Calculated properties

tin silicide Sn<sub>7</sub>Si (No. 156), +1.5% (0001) biaxial strain by SCAN → strain energy 4.363 meV atom⁻¹, average in-plane normal stress (+ tensile, − compressive) 1.403 GPa
hafnium zirconium oxide Hf<sub>3</sub>ZrO<sub>8</sub> (No. 38), -0.75% (001) biaxial strain by DFT (PBE) → a-axis lattice constant 3.571 Å, cell parameter along the b axis 7.139 Å, lattice parameter c 10.52 Å, theoretical density 9.348 g cm⁻³, average nearest-neighbor distance 2.059 Å, shortest Hf nearest-neighbour distance 2.054 Å
Ti8Al4CN3 (P-3m1) by DFT (PBE) → cell volume per atom 13.4 Å³/atom
ZnSiO<sub>3</sub> (No. 155), uniaxial [0001] strain of -1% by HSE06@PBE → theoretical energy band gap 5.31 eV
CuCl (P63mc), on the lattice of CuBr by GFN1-xTB (tight binding) → K<sub>0</sub> 28 GPa; vs measured: unstrained CuCl (zincblende, F-43m): bulk modulus = 40 GPa
Sc2InN3 (P-3m1), +1% biaxial strain in the (10-10) plane by DFT (PBEsol) → low-frequency dielectric constant 49.8
manganese ruthenium platinum phosphide Mn<sub>2</sub>RuPtP<sub>2</sub> (No. 31) by optB88-vdW → theoretical energy band gap 0.00 eV
magnesium cadmium sulfide MgCd<sub>3</sub>S<sub>4</sub> (No. 6), fixed MgZn<sub>3</sub>S<sub>4</sub> cell by DFT (r2SCAN) → electron band mass 0.22 m₀